{"formula": "O4SnV", "sg": "I4_1md, #109", "case": "two-up, two-down spin sequence", "xc": "DFT-PBEsol", "mean distance to the nearest neighbour [Å]": 1.939}
{"formula": "CI3F3Si", "sg": "C2/m", "case": "at 3 GPa", "xc": "HSE06+D3", "lattice constant a [Å]": 12.13, "lattice constant b [Å]": 9.767, "lattice constant c [Å]": 6.525, "density [g/cm³]": 4.177, "mean distance to the nearest neighbour [Å]": 1.811, "shortest distance from I to its first shell of neighbours [Å]": 2.382}
{"formula": "GaPu3", "sg": "P4mm, #99", "xc": "DFT-PBEsol", "elastic constant C33 [GPa]": 87.66, "elastic constant C44 [GPa]": 45.29, "largest spin moment on one atom [μB]": 3.576, "Poisson's ratio (Hill average)": 0.342, "longitudinal speed of sound in a polycrystal [km/s]": 2.812, "transverse speed of sound in a polycrystal [km/s]": 1.377}
{"formula": "TaIr", "sg": "Pnma", "xc": "hybrid DFT (HSE06)", "remark": "doubtful: it relaxed to a cell whose proportions differ from the given one's by over 8%", "density of states within about 0.2 eV of the Fermi level [states/eV per atom]": 0.191}